Computed values

Task: estimate the DFT (PBE) result for PdCo3GeSi3 (space group R3, No. 146) (-2.4% uniaxial deformation along [0001]).
Answer: mean transverse normal strain 0.752 %

Task: estimate the PBE+D3(BJ) result for GaTlSeTe (space group P-6m2, No. 187) (-0.75% uniaxial deformation along [1-100]).
Answer: mean transverse normal strain 0.323 %

Q: What does r2SCAN meta-GGA give for Mo2W5N7 (space group P-6m2, No. 187) (-1% uniaxial deformation along [0001])?
A: The mean transverse normal strain is 0.312 %.

Task: estimate the DFT (PBE) result for Sn2InAgLi4 (space group R-3m, No. 166) (-1.5% uniaxial deformation along [11-20]).
Answer: mean transverse normal strain 0.601 %

Task: estimate the PBE+D3(BJ) result for MoWSe4 (space group P-3m1, No. 164) (-1% uniaxial deformation along [11-20]).
Answer: mean transverse normal strain 0.177 %

Task: estimate the DFT (PBE) result for BiLi6KO6 (space group R-3m, No. 166) (+1% uniaxial deformation along [1-100]).
Answer: mean transverse normal strain -0.282 %

Q: What does DFT (PBEsol) give for ZnCd2MgS4 (space group P3m1, No. 156) (+1.6% uniaxial deformation along [11-20])?
A: The mean transverse normal strain is -0.563 %.

Task: estimate the DFT (PBE) result for PtNiTe2 (space group P-3m1) (-0.75% uniaxial strain along [1-100]).
Answer: mean transverse normal strain 0.314 %

Q: What does rev-vdW-DF2 give for SnGe4STe4 (space group R3m, No. 160) (+0.5% uniaxial deformation along [11-20])?
A: The mean transverse normal strain is -0.154 %.

Task: estimate the DFT (PBE) result for Ga2AsBi (space group P3m1, No. 156) (+2% uniaxial deformation along [1-100]).
Answer: mean transverse normal strain -0.505 %

Task: estimate the DFT (PBEsol) result for Al2Nb3Ti3C4 (space group P3m1, No. 156) (-1% uniaxial deformation along [11-20]).
Answer: mean transverse normal strain 0.240 %

Q: What does DFT (PBE) give for α-Si3N4 (space group P31c, No. 159) (+1.6% uniaxial deformation along [11-20])?
A: The mean transverse normal strain is -0.382 %.